Simulation summary

1. the gas-phase oxidative addition Rh(acac) + HCl → RhH(acac)Cl, acac: acetylacetonate: PW6B95-D3(BJ)//ωB97X-D3(BJ) (remark: the same calculation in ωB97M-V missed its lab check on activation energies; a ground state's spin is unsure) enthalpic barrier at 298 K from infinitely separated reactants along the triplet reaction path -41.9 kJ mol⁻¹